DFT results

crystal	symmetry	case	functional	remark	result
zircon (ZrSiO₄)	-	Hᵢ, charge +1, C1 symmetry, local vibrational mode: the 3rd highest of 4, a bend or wag of H across its bond to O, in a phonon gap	r²SCAN	-	fraction of the mode's kinetic energy localized on the defect's H atom 0.67; fractional contribution to the kinetic energy of the mode from one oxygen atom located 1.00 Å from the defect hydrogen 0.11; fraction of the mode's kinetic energy on a nearby O atom 0.03; polar angle θ of the displacement relative to c (defect H) 31 degrees
wurtzite gallium nitride	#186	Nᵢ–Nᵢ pair, charge 0, C1 symmetry, local vibrational mode: the 6th highest of 7 found about its light atoms, shared by the defect's N and N, in a phonon gap	r²SCAN	-	kinetic energy fraction of the mode localized on a Ga neighbor at 1.89 Å from the defect N 0.04; kinetic energy fraction of the mode localized on a Ga neighbor at 2.03 Å from the defect N 0.03; modal KE fraction (nearby Ga, lower value of 2) 0.03; inclination to the c axis of the motion of the other atom of the defect's nitrogen pair 46 degrees
2H-WS2	P63/mmc	C on S's site next to C on S's site, 2H polytype, at the measured lattice, charge -1, D3h symmetry, local vibrational mode: the 5th highest of 5, mostly of atoms other than the defect's C and C, in a phonon gap	r²SCAN	-	kinetic energy fraction of the mode localised on the largest contributor of the 3 W neighbours at 2.03 Å from the defect C 0.27; squared amplitude of the normalized mass-weighted eigenvector on a W atom 2.03 Å from the defect C, 2nd largest of 3 such values 0.27; fraction of the mode's kinetic energy on a W atom 2.03 Å from the defect's C atom (3rd largest fraction among 3 such atoms) 0.25
cubic indium phosphide	#216	V_In–O_P pair, charge -2, C3v symmetry, local vibrational mode: the highest of 2, 2-fold degenerate	r²SCAN	the cell may be too small	fraction of the mode's kinetic energy localized on the defect's O atom 0.92
cubic yttrium oxide	-	Si_Y–N_O pair, charge +4, C1 symmetry, local vibrational mode: the 6th highest of 6, shared by the defect's N and Si	r²SCAN	-	fraction of the mode's kinetic energy localized on the defect's N atom 0.42; fractional contribution to the kinetic energy of the mode from one oxygen atom located 1.48 Å from the defect nitrogen 0.20; fraction of the mode's kinetic energy localized on the defect's Si atom 0.16; fractional contribution to the kinetic energy of the mode from one oxygen atom located 1.65 Å from the defect silicon 0.05; fractional contribution to the kinetic energy of the mode from one oxygen atom located 1.62 Å from the defect silicon 0.03; fractional contribution to the kinetic energy of the mode from one oxygen atom located 1.46 Å from the defect nitrogen 0.02
hexagonal La2O3	P-3m1	Hf on La's site next to Si on La's site, charge +2, at a 4-fold site of O, C1 but nearly Cs symmetry, local vibrational mode: the 2nd highest of 4 found about its light atoms	r²SCAN	-	fraction of the mode's kinetic energy localized on the defect's Si atom 0.47; mode kinetic energy fraction on O at 1.66 Å from the defect Si atom (higher value of 2 such neighbors) 0.28; fractional contribution to the mode's kinetic energy from the smaller contributor of 2 oxygen atoms 1.66 Å from the defect's silicon 0.23; polar angle θ of the displacement relative to c (defect Si) 87 degrees
zinc-blende GaAs	F-43m	Mg on Ga's site next to O on As's site, charge 0, Cs symmetry, local vibrational mode: the 4th highest of 4	r²SCAN	may lie within the host's longitudinal optical band	fraction of the mode's kinetic energy localized on the defect's Mg atom 0.51; fractional contribution to the kinetic energy of the mode from one arsenic atom located 2.60 Å from the defect magnesium 0.08; fraction of the mode's kinetic energy localized on the defect's O atom 0.06; mode kinetic energy fraction on As at 2.64 Å from the defect Mg atom (higher value of 2 such neighbors) 0.03; fractional contribution to the mode's kinetic energy from the smaller contributor of 2 arsenic atoms 2.64 Å from the defect's magnesium 0.03; higher of the kinetic energy distribution (KED) fractions for the 2 gallium atoms 1.97 Å from the defect's oxygen 0.03
cuprite (cuprous oxide)	-	Hᵢ–Na_Cu pair, charge +1, C1 symmetry, local vibrational mode: the 3rd highest of 6, a bend or wag of H across its bond to O	r²SCAN	the structure may be metastable in r2SCAN	fraction of the mode's kinetic energy localized on the defect's H atom 0.77; fractional contribution to the kinetic energy of the mode from one oxygen atom located 0.98 Å from the defect hydrogen 0.22; angle of the mode eigenvector to a ⟨110⟩ axis at the defect's hydrogen atom 22 degrees
disilicon dinitride oxide (Si₂N₂O)	#36	N_O–B_Si pair, charge +2, C1 symmetry, local vibrational mode: the 2nd highest of 2	r²SCAN	the ground state's spin is unsure	fractional contribution to the kinetic energy of the mode from one nitrogen atom located 1.28 Å from the defect nitrogen 0.44; fraction of the mode's kinetic energy localized on the defect's N atom 0.36; fraction of the mode's kinetic energy localized on the defect's B atom 0.10; fractional contribution to the kinetic energy of the mode from one nitrogen atom located 1.38 Å from the defect boron 0.07
theta-Al2O3	C2/m	N on O's site next to a vacancy of Al, charge +4, at a 3-fold site of O, Cs symmetry, local vibrational mode: the 2nd highest of 3	r²SCAN	the structure may be metastable in r2SCAN	fraction of the mode's kinetic energy localized on the defect's N atom 0.71; mode kinetic energy fraction on O at 1.25 Å from the defect N atom (higher value of 2 such neighbors) 0.14; fractional contribution to the mode's kinetic energy from the smaller contributor of 2 oxygen atoms 1.25 Å from the defect's nitrogen 0.12
cubic scandium oxide	-	Hᵢ–V_O pair, charge -1, C1 symmetry, local vibrational mode: the 2nd highest of 3	r²SCAN	-	fraction of the mode's kinetic energy localized on the defect's H atom 0.94; fractional contribution to the kinetic energy of the mode from one oxygen atom located 2.34 Å from the defect hydrogen 0.02; angle of the mode eigenvector to a ⟨111⟩ axis at the defect's hydrogen atom 9 degrees
zircon-type hafnium silicate	-	P_Si–La_Hf pair, charge 0, C2v symmetry, local vibrational mode: the only one	r²SCAN	may lie within the host's longitudinal optical band	fraction of the mode's kinetic energy localized on the defect's P atom 0.24; mode kinetic energy fraction on O at 1.52 Å from the defect P atom (higher value of 2 such neighbors) 0.09; fractional contribution to the mode's kinetic energy from the smaller contributor of 2 oxygen atoms 1.52 Å from the defect's phosphorus 0.09; mode kinetic energy fraction on O at 1.54 Å from the defect P atom (higher value of 2 such neighbors) 0.08; fractional contribution to the mode's kinetic energy from the smaller contributor of 2 oxygen atoms 1.54 Å from the defect's phosphorus 0.08; polar angle θ of the displacement relative to c (defect P) 0 degrees